Computed values

Calculations on a neutral Cs vacancy in CsAgAu2Se2 [C2/m] (36-atom cell, from the pure elements) with r2SCAN yield an E<sub>form</sub> of 3.60 eV. With PET-OMat-S (machine-learned potential), we obtain for Rb<sub>4</sub>PtAs<sub>2</sub> [No. 166] a lowest q = 0 optical phonon frequency ν<sub>opt</sub> (minus sign if imaginary) of 36.74 1/cm. Calculations on the (0001) surface of Mg4IrCu2 [R-3m] (7.0 Å film) with PBEsol yield a surface energy of 0.93 J/m2. Calculations on Rb2TeBr4I2 [I4/m] with LDA yield a formation energy of -1.51 eV/atom. Calculations on a neutral Mg vacancy (site 1 of 3) in Mg3Cd3S5Se [Pm] (24-atom cell) with PBEsol (remark: doubtful) yield a total spin moment m<sub>s</sub> of the cell of 0.125 μB and a maximum site-projected spin moment of 0.029 μB. With rVV10, we obtain for a neutral W-on-Mo antisite in WTiMo2S8 [Imm2] (24-atom cell) an average DOS within approximately ±0.4 eV of the Fermi level of 0.307 states/eV per atom. Calculations on a substitutional iron impurity at the aluminum site (Fe<sub>Al</sub>) in Ti<sub>2</sub>AlC MAX phase [No. 194] (on 1 of 8 sublattice sites) with r2SCAN yield an average DOS within approximately ±0.4 eV of the Fermi level of 0.469 states/eV per atom, a degree of spin polarisation around E<sub>F</sub> of -2.62 %, a total spin moment m<sub>s</sub> of the cell of 2.013 μB and a maximum site-projected spin moment of 2.985 μB. With PBEsol+DMFT, we obtain for HfRu<sub>3</sub>C [No. 166] a max. long-lived d moment (PM state) of 0.078 μB, a max. instantaneous d moment of 1.522 μB and a quasi-particle mass in units of the bare band mass of 1.177. Calculations on Li<sub>2</sub>AcBS<sub>4</sub> [No. 121] with PBEsol yield a V/N of 18.4 A^3/atom. Calculations on a (110) film of LaYInGa (about 8 Å thick, with Pb for the outermost In) with HSE06 yield an electron work function of 3.73 eV. Calculations on a (11-20)-oriented KGdS<sub>2</sub> surface [No. 166] (d<sub>slab</sub> = 4.0 Å) with r2SCAN yield an electron affinity of 2.12 eV. With PBEsol, we obtain for a substitutional indium impurity at the tin site (In<sub>Sn</sub>) (next to 3 Si and 1 Sn) in ordered Sn<sub>0.1875</sub>Ge<sub>0.0625</sub>Si<sub>0.75</sub> [No. 8] (on 1 of 9 sublattice sites) (remark: doubtful: the average over energy may be far from the value at the Fermi level itself, and can even change the other way) an average DOS within approximately ±0.4 eV of the Fermi level of 0.113 states/eV per atom. Calculations on a thin film exposing the (100) face of YFe<sub>4</sub>Ge<sub>2</sub> (thickness ≈ 7 Å) with BEEF-vdW yield an electron work function of 4.67 eV. Calculations on the (100) surface of V4Ru4Ir5 [I4/m] (14.5 Å film) with HSE06 yield a calculated E<sub>g</sub> of 0.00 eV. Calculations on a (010)-oriented surface of CaO<sub>2</sub> (calcium peroxide) [No. 15] (d<sub>slab</sub> = 7.1 Å) with r2SCAN yield an IP of 4.38 eV. With r2SCAN+D3(BJ), we obtain for a neutral H vacancy in LaHCl2 [R3m] (28-atom cell) an average outward breathing displacement of the defect's nearest neighbours of 0.017 Å and a largest displacement magnitude among host-lattice atoms of 0.041 Å. Calculations on neutral silver on the aluminum site (Ag<sub>Al</sub>) (6-fold site) in Ca<sub>3</sub>Ag<sub>4</sub>Al<sub>7</sub> [No. 2] (28-site supercell) with r2SCAN yield an average outward breathing displacement of the defect's nearest neighbours of 0.052 Å and a largest displacement magnitude among host-lattice atoms of 0.100 Å. With WC, we obtain for a (001)-oriented MoNi<sub>2</sub> surface [No. 63] (d<sub>slab</sub> = 8.3 Å) an average DOS within approximately ±0.2 eV of the Fermi level of 0.942 states/eV per atom. With MACE-MPA-0 (machine-learned potential), we obtain for the neutral silicon vacancy (V<sub>Si</sub>) in Nb<sub>5</sub>Fe<sub>4</sub>Si<sub>4</sub> [No. 87] (26-atom supercell, elemental reference states) an E<sub>form</sub> of 3.50 eV. Calculations on a (100)-oriented LuPb<sub>2</sub> surface [No. 139] (d<sub>slab</sub> = 7.7 Å) with vdW-DF2 yield an average DOS within approximately ±0.2 eV of the Fermi level of 1.119 states/eV per atom. Calculations on KI2 [C2/m] with PBEsol yield a mass per unit volume of 3.218 g/cm^3, a mean distance to the closest neighbouring atom of 3.195 Å, a unit-cell edge length a of 9.395 Å, a unit-cell parameter c of 13.30 Å and an average distance between each I atom and its closest neighbour of 3.071 Å. With PBEsol, we obtain for the (010) surface of La5Ag4 [C2/m] (6.0 Å film) an electron work function of 3.11 eV. Calculations on Pd<sub>2</sub>CoCuO<sub>4</sub> [No. 10] with r2SCAN yield an average DOS within approximately ±0.4 eV of the Fermi level of 0.344 states/eV per atom, a degree of spin polarisation around E<sub>F</sub> of -38.77 % and a maximum site-projected spin moment of 0.803 μB. With PBEsol, we obtain for a substitutional titanium impurity at the bismuth site (Ti<sub>Bi</sub>) in AgP<sub>2</sub>BiS<sub>6</sub> [No. 2] (on 1 of 4 sublattice sites) a total spin moment m<sub>s</sub> of the cell of 1 μB and a maximum site-projected spin moment of 0.730 μB. With HSE06, we obtain for the neutral sulfur vacancy (V<sub>S</sub>) in Tl<sub>3</sub>TaS<sub>3</sub>Se [No. 160] (32-site supercell) a calculated largest eigenvalue gap in the neighborhood of the Fermi level of 1.216 eV and a calculated occupied-unoccupied gap of 1.127 eV. With HSE06, we obtain for Cd substituting for Zn (site 1 of 2) in CrZn6 [I4/mmm] (1 in 24) an average DOS within approximately ±0.4 eV of the Fermi level of 0.272 states/eV per atom, a degree of spin polarisation around E<sub>F</sub> of -1.97 %, a total spin moment m<sub>s</sub> of the cell of 0.184 μB and a maximum site-projected spin moment of 3.440 μB. With r2SCAN+D3(BJ)-ATM, we obtain for ordered MoS<sub>1.5</sub>Se<sub>0.5</sub> [No. 26] a V/N of 18.8 A^3/atom. Calculations on Al5P4Sb [Cm] with PBEsol (remark: doubtful) yield an average electron effective mass of 0.32 m_e. Calculations on the neutral nickel vacancy (V<sub>Ni</sub>) in TaNiSi [No. 189] (27-site supercell) with PBEsol yield an average DOS within approximately ±0.4 eV of the Fermi level of 0.627 states/eV per atom. With PBEsol, we obtain for MgSnGeO3 [Cm] (remark: doubtful: the cell and its end members may not have kept one structure) a mixing energy relative to MgSn<sub>2</sub>O<sub>3</sub> and MgGe<sub>2</sub>O<sub>3</sub> in the C2/m structure of 12.75 meV atom⁻¹. Calculations on a (110)-oriented CaMgLa<sub>2</sub> surface [No. 99] (d<sub>slab</sub> = 5.2 Å) with r2SCAN yield a mean distance to the closest neighbouring atom of 3.290 Å, a slab thickness between the outermost nuclei of 2.944 Å and a smallest interatomic separation of 3.259 Å. Calculations on a (101)-oriented ZrCo<sub>2</sub>Ni<sub>4</sub> surface [No. 139] (d<sub>slab</sub> = 7.3 Å) with HSE06 yield a magnetization M of 0.82 μB per atom.